Calculated properties

According to r2SCAN, a dilute solid solution of copper in tetragonal Fe₅Co₄ (space group #139) has a copper heat of solution of 0.67 eV, an enthalpy of dissolution per Cu atom at saturation of 0.67 eV, a change in crystal volume on incorporating a single copper impurity of -1.3 Å^3 and a ΔH_sol(saturation) − ΔH_sol(elemental reference) of 0.00 eV.
At the r2SCAN level, a dilute Cu solute in Sc8Ti7N14 (space group C2/m) shows a copper heat of solution of 3.48 eV, an enthalpy of dissolution per Cu atom at saturation of 3.48 eV, a change in crystal volume on incorporating a single copper impurity of 11.5 Å^3 and a ΔH_sol(saturation) − ΔH_sol(elemental reference) of 0.00 eV.
At the r2SCAN level, a dilute solid solution of copper in monoclinic HfTi₂TaNbC₅ (space group #8) shows a copper heat of solution of 2.75 eV, an enthalpy of dissolution per Cu atom at saturation of 2.75 eV and a change in crystal volume on incorporating a single copper impurity of 8.5 Å^3.
According to r2SCAN, a dilute solid solution of copper in orthorhombic Ti₅Tc₄Co₂ (space group #63) has a copper heat of solution of 0.69 eV, an enthalpy of dissolution per Cu atom at saturation of 0.69 eV, a change in crystal volume on incorporating a single copper impurity of -5.3 Å^3 and a ΔH_sol(saturation) − ΔH_sol(elemental reference) of 0.00 eV.
At the PBEsol level, a dilute solid solution of copper in monoclinic Hf₄Ti₂C₂N₃ (space group #12) shows a copper heat of solution of 2.11 eV, an enthalpy of dissolution per Cu atom at saturation of 2.30 eV, a change in crystal volume on incorporating a single copper impurity of 8.5 Å^3 and a ΔH_sol(saturation) − ΔH_sol(elemental reference) of 0.18 eV.
According to r2SCAN, a dilute solid solution of copper in orthorhombic Ti₃VC₃N (space group #47) has a copper heat of solution of 2.93 eV, an enthalpy of dissolution per Cu atom at saturation of 2.93 eV, a change in crystal volume on incorporating a single copper impurity of 9.0 Å^3 and a ΔH_sol(saturation) − ΔH_sol(elemental reference) of 0.00 eV.
According to r2SCAN, a dilute solid solution of copper in hexagonal TaC (space group #194) has a copper heat of solution of 3.26 eV, an enthalpy of dissolution per Cu atom at saturation of 3.26 eV, a change in crystal volume on incorporating a single copper impurity of -1.0 Å^3 and a ΔH_sol(saturation) − ΔH_sol(elemental reference) of 0.00 eV.
According to LDA, a dilute solid solution of copper in TiN has a copper heat of solution of 1.81 eV, an enthalpy of dissolution per Cu atom at saturation of 1.81 eV, a change in crystal volume on incorporating a single copper impurity of 0.3 Å^3 and a ΔH_sol(saturation) − ΔH_sol(elemental reference) of 0.00 eV.
At the r2SCAN level, a dilute solid solution of copper in orthorhombic ZrTi₂N₃ (space group #71) shows a copper heat of solution of 1.23 eV, an enthalpy of dissolution per Cu atom at saturation of 1.23 eV, a change in crystal volume on incorporating a single copper impurity of 1.2 Å^3 and a ΔH_sol(saturation) − ΔH_sol(elemental reference) of 0.00 eV.
According to r2SCAN, a dilute solid solution of copper in monoclinic Zr₈N₇ (space group #12) has a copper heat of solution of 2.02 eV, an enthalpy of dissolution per Cu atom at saturation of 2.43 eV, a change in crystal volume on incorporating a single copper impurity of 10.6 Å^3 and a ΔH_sol(saturation) − ΔH_sol(elemental reference) of 0.41 eV.
At the r2SCAN level, a dilute Cu solute in TaW8 (space group R-3) shows a copper heat of solution of 1.76 eV, an enthalpy of dissolution per Cu atom at saturation of 1.76 eV, a change in crystal volume on incorporating a single copper impurity of -4.5 Å^3 and a ΔH_sol(saturation) − ΔH_sol(elemental reference) of 0.00 eV.
At the r2SCAN level, a dilute solid solution of copper in rhombohedral Hf₂TaNbC₄ (space group #166) shows a copper heat of solution of 3.06 eV, an enthalpy of dissolution per Cu atom at saturation of 3.06 eV, a change in crystal volume on incorporating a single copper impurity of 8.7 Å^3 and a ΔH_sol(saturation) − ΔH_sol(elemental reference) of 0.00 eV.